Computed values

Crystal & System & Method & Remark & Number of target bonds broken and not re-formed \\
\hline
clean Cu(111) & one impact of a neutral 25 eV Ar atom, incident along the normal, on a line that passes 1.39 Å from Cu at the top and 1.43 Å from Cu at the top, slab at 0 K & r2SCAN molecular dynamics & not checked against measurements; one trajectory, not a mean & 0.00 \\
rearranged form of amorphous SiO2 with F & one impact of a neutral 5 eV H atom, incident along the normal, on a line that passes 0.56 Å from F 1.4 Å below the top and 0.92 Å from Si 2.3 Å below the top, slab at 0 K & r2SCAN molecular dynamics & not checked against measurements; one trajectory, not a mean; a learned potential made the glass & 0.00 \\
bare monoclinic HfO2(-111) & one impact of a neutral 25 eV Ne atom, incident along the normal, aimed at a point 0.1 Å from the highest Hf atom, on a line that passes 1.69 Å from O at the top and 0.10 Å from Hf 0.9 Å below the top, slab at 0 K & r2SCAN molecular dynamics & not checked against measurements; one trajectory, not a mean & 0.00 \\
monolayer MoS2 & one impact of a neutral 25 eV H atom, incident along the normal, on a line that passes 1.44 Å from S at the top and 1.89 Å from S at the top, slab at 0 K & PBEsol molecular dynamics & not checked against measurements; one trajectory, not a mean & 0.00 \\
clean W(110) & one impact of a neutral 25 eV Ar atom, incident along the normal, aimed at a point 0.1 Å from the middle of the widest gap between the top atoms, on a line that passes 1.57 Å from W at the top and 1.73 Å from W at the top, slab at 0 K & r2SCAN molecular dynamics & not checked against measurements; one trajectory, not a mean & 0.00 \\
graphite(0001) & one impact of a neutral 5 eV Ar atom, incident at 60° from the normal, on a line that passes 1.79 Å from C at the top and 1.37 Å from C at the top, slab at 0 K & r2SCAN molecular dynamics & not checked against measurements; one trajectory, not a mean & 0.00 \\